Simulation summary

| crystal | symmetry | case | theory | remark | length of the most stretched Al–N bond at 52.5% tensile strain [Å] |
|---|---|---|---|---|---|
| cubic AlN (aluminum nitride) | F-43m | under uniaxial tension along [100], all other stress components relaxed | r2SCAN meta-GGA | past the first instability in r2SCAN | 2.237 |